Computed values

Calculations on Cd2SrAs2 (cadmium strontium arsenide) (P-3m1) with HSE12 yield a cell volume per atom of 25.9 Å3/atom.
Calculations on C2MoN2Zr3 (P-6m2) with PBEsol yield a compression modulus of 279 GPa.
With PBEsol, we obtain for WRuIr2 (Amm2) a Debye temperature (elastic) of 463.9 K.
With r²SCAN, we obtain for La6CuNi3 (Amm2) a N(E) within ~0.4 eV of E_F of 1.043 states/eV per atom and a highest Gamma-point phonon wavenumber of the calculated cell of 118.4 cm⁻¹.
Calculations on CInLaN2O2 (P3m1) with HSE06 yield a calculated VBM–CBM gap of 3.61 eV.
With B1WC, we obtain for Ag2HgGeS2Se2 (Fmm2) a calculated VBM–CBM gap of 0.79 eV.
With PBEsol, we obtain for Cu2HfSe3 (C2/m) a m_h* (harmonic average over directions) of 0.370 m_0, a Voigt–Reuss–Hill shear modulus of 26.28 GPa, a Hill-averaged Young's modulus of 68.20 GPa, a VRH Poisson's ratio of 0.298 and a v_L (polycrystal) of 3.492 km/s.
Calculations on CaZn4Si3 (P4/mmm) with PET-OMat-S (machine-learned potential) yield an enthalpy of formation of -0.14 eV/atom.
With PBEsol, we obtain for the Ti-Os-Co-Ga compound TiOsCoGa (F-43m) an enthalpy of formation of -0.48 eV/atom.
Calculations on the Ca-Mg-Ga compound Ca2MgGa3 (R-3m) with PBEsol yield a cell volume per atom of 21.3 Å3/atom.
Calculations on BeGaAlTe4 (beryllium gallium aluminum telluride) (I-4) (under biaxial strain of +1.6% in the (001) plane, other dimensions fixed) with r²SCAN yield a lowest zone-center optical phonon frequency (negative if imaginary) of 72.93 cm⁻¹.
With GW (G0W0@HSE06), we obtain for FGaMoO4 (P4/nmm) a calculated VBM–CBM gap of 5.92 eV.
Calculations on MgCd6Se6Te (R3m) with r²SCAN yield a lattice parameter along the a axis of 4.369 angstrom, a c of 74.80 angstrom, a mass per unit volume of 5.239 g cm⁻³ and an average nearest-neighbour interatomic distance of 2.649 angstrom.
Calculations on the Ta-Nb-Mo-Rh compound TaNbMoRh (F-43m) with MACE-MPA-0 (machine-learned potential) (remark: without LO-TO splitting) yield a top zone-centre optical mode of 209 cm⁻¹.
With SevenNet-0 (machine-learned potential), we obtain for C2CrMoNbV (P4mm) a highest Gamma-point phonon wavenumber of the calculated cell of 783.8 cm⁻¹ and a ΔH_mix relative to NbMoCr2C2 (P4mm) and NbMoV2C2 (P4mm) of -7.854 meV per atom.
With HSE06, we obtain for TaGe2 (P6222) (+0.75% shear strain between [0001] and [1-100]) (remark: without LO-TO splitting) a top zone-centre optical mode of 256 cm⁻¹.
Calculations on CaInAsO (P63mc) with PBEsol yield an average electron effective mass of 0.13 m_0.
With r²SCAN, we obtain for Cd4Mg2SeTe5 (P3m1) an average electron effective mass of 0.14 m_0.
Calculations on NbTiMo2 (Imm2) (on the lattice of NbWMo2) with PBEsol yield a N(E) within ~0.2 eV of E_F of 0.897 states/eV per atom, a ⟨v_F⟩ of 4.215 10⁵ m/s, a ħω_p (directional average) of 6.074 eV and a direction-averaged ρλ of 7.523 10⁻¹⁶ Ω m².
Calculations on Y2ZrN3 (P-3m1) (at 16 GPa) with r²SCAN (remark: without LO-TO splitting) yield a top zone-centre optical mode of 558 cm⁻¹.
With PBEsol, we obtain for BNaS4Si (I-4) (remark: doubtful: two programs disagree under PBEsol) a VRH Poisson's ratio of 0.300, a S-wave velocity of the polycrystalline material of 2.978 km/s and a Debye temperature (elastic) of 365.5 K.
Calculations on MgSnF6 (magnesium tin fluoride) (Fm-3m) with MS1 yield an average electron effective mass of 0.62 m_0.
With GFN1-xTB (tight binding), we obtain for AlP (aluminum phosphide) (P4_2/mnm) a lowest zone-center optical phonon frequency (negative if imaginary) of 46.88 cm⁻¹.
Calculations on CsNdS2 (cesium neodymium sulfide) (P6_3/mmc) (under biaxial strain of -1.5% in the (0001) plane) with PBEsol+SOC yield a magnetization M of 0.74 μ_B/atom.